| Compound | Symmetry | Case | Functional | Remark | Surface energy σ [J m-2] |
|---|---|---|---|---|---|
| RbAgSe4(001) slab | P2_12_12_1 | - | r2SCAN+rVV10 | - | 0.24 |
| Ca11Fe2N10(010) slab | Cm | - | r²SCAN | - | 1.51 |
| CuMgInTe3(112) slab | I-42d | - | r2SCAN+rVV10 | may be polar | 0.55 |
| CaSc17B36(11-23) slab | R-3m | - | r²SCAN | - | 2.65 |
| BaPdTeO6(11-22) slab | P312 | - | r²SCAN | - | 1.06 |
| RbMoO2(AsO4) | Fddd | (010) surface | r²SCAN | - | 0.40 |
| Fe6Ga | R-3m | (10-17) surface | r²SCAN | - | 2.25 |
| Cu17Ag23(01-2) slab | P1 | - | RPBE | - | 0.75 |